Sn on the Mg site (SnMg) in MgO [Fm-3m] (with 1 × 10²⁰ cm⁻³ of charge-neutral defects) was studied in r2SCAN + T-matrix and Boltzmann transport (remark: this method missed its lab check), where its lattice thermal conductivity at 300 K (with only the defect's mass change) equals 43.6 W/(m K) and its lattice thermal conductivity at 300 K (with only the defect's force-constant change) equals 40.0 W/(m K).

An I atom (bonded to Si; one of 4 alike) of gaseous silicon tetraiodide (SiI4) (molecule in isolation) was studied in r2SCAN+rVV10, where its bond length I-Si equals 2.44 Å.

(La, N) co-substituted perovskite SrTiO3 (1 La on Sr sites and 1 N on O sites per 4 formula units) (most stable configuration found, fully relaxed, P1 symmetry, pseudocubic a ≤ b ≤ c, clamped single-domain values at 0 K) was studied in DFT (PBEsol) (remark: the same calculation in r2SCAN+rVV10 missed its lab check; the cell is polar, so this may be a frozen ferroelectric's response; omits the quantum motion that keeps real SrTiO3 non-polar), where its permittivity between fields of ±1 MV/cm (along a) equals 168, its polarization induced by 1 MV/cm (along a, in the stiffer sense) equals 11.96 μC/cm², its energy density stored at 1 MV/cm (along a, in the stiffer sense) equals 5.04 J/cm³, its polarization induced by 1 MV/cm (along a, in the softer sense) equals 17.65 μC/cm² and its energy density stored at 1 MV/cm (along a, in the softer sense) equals 7.25 J/cm³.

a substrate-free Hf0.5Zr0.5O2 film 7 cation layers thick, cut parallel to the (001) plane of the tetragonal P42/nmc crystal (indices defined for lattice constants 3.6, 3.6, 5.2 Å, hafnium and zirconium occupying alternate planes, nothing adsorbed) was studied in one-shot HSE06 on r2SCAN+rVV10 orbitals and geometries (remark: this method missed its lab check; the k-mesh can miss a band edge), where its ionisation energy (from the bulk band edge, mean of both faces) equals 8.96 eV.

Au on the Hf site (AuHf) in monoclinic HfO2 (each chemical potential set to the energy per atom of the pure element) was studied in rev-vdW-DF2 with HSE06 band edges (remark: not checked against measurements), where its formation energy with Fermi level in mid gap equals 11.10 eV and its most stable charge with Fermi level in mid gap equals -1 e.

SiIN(CH3)2(ads) → SiN(CH3)2(ads) + I(ads) on TiSi(210) (Si termination, b < c < a setting) was studied in RPBE//rev-vdW-DF2 (remark: not checked against measurements), where its reaction energy (each species adsorbed separately) equals 0.06 eV.

Within PBEsol ΔSCF on r2SCAN+rVV10 geometries, an N atom (bonded to O and Co, and to Si and Co of the surface) of intact adsorbed Co(CO)3(NO) on clean Si-Co-Si trilayer-terminated CoSi2(111) (θ = 0.91 nm⁻²) (remark: not checked against measurements; at best metastable, as a reacted form is lower) is found to have a core-level N 1s binding-energy shift (relative to N bonded to O and Co in gaseous Co(CO)3(NO), after adding the adsorbate-free surface's work function) of -4.51 eV.

A C atom (in C3H8N; bonded to 2 H, N and C) of the adsorbed product of the step Hf(NEtMe)4 → Hf(NEtMe)3* + NEtMe* on bare α-Al2O3(0001) (coverage 0.73 per nm²) was studied in PBEsol ΔSCF on r2SCAN+rVV10 geometries (remark: its lab check passed, but had no case like this; the product may have lower forms), where its core-level C 1s binding energy (from the vacuum level of the adsorbate-free surface, calibrated to one measured line) equals 289.58 eV.

an isolated neutral La–La atom pair (lowest electronic state found, relative to the separated-atom limit) was studied in scalar-relativistic LDA (remark: not checked against measurements), where its interaction energy (0.35 Å apart) equals 11088.5 eV, its interaction energy (0.4 Å apart) equals 7626.1 eV, its interaction energy (0.45 Å apart) equals 5401.6 eV, its interaction energy (0.5 Å apart) equals 3807.0 eV, its interaction energy (0.6 Å apart) equals 2067.6 eV and its interaction energy (0.7 Å apart) equals 1238.7 eV.

Within PBE0-D3(BJ)//ωB97X-D3(BJ), the polar dissociation of an isolated GeH3(NiPr2) molecule to GeH2(NiPr2)⁺ and H⁻ by electron impact (remark: not checked against measurements) is found to have a thermochemical threshold energy at 0 K of 8.79 eV.

Within transition-state theory on CCSD(T)//PBE0-D3(BJ) with Lindemann falloff, the gas-phase reaction SiF3N(CH3)2 → CH3NCH2 + SiHF3 (remark: the same calculation in ωB97M-V missed its lab check on main-group rates) is found to have a log10 of the rate constant in s⁻¹ (300 °C, in 100 Pa of N2) of -17.6.

Within CCSD(T)//ωB97X-D3(BJ), the gas-phase dissociative ionization e⁻ + GaF2I → GaFI + F⁺ + 2 e⁻ (remark: not checked against measurements) is found to have a thermochemical threshold energy at 0 K of 22.52 eV.